Compound & Symmetry & observed & Functional & Computed VBM–CBM gap [eV] \\
\hline
SnSe$_2$ & #227 & SnSe2 (P-3m1): band gap = 1.0 eV & PBEsol & 0.2 \\
C$_8$H$_4$N$_2$ & #14 & - & HSE06+D3 & 4.3 \\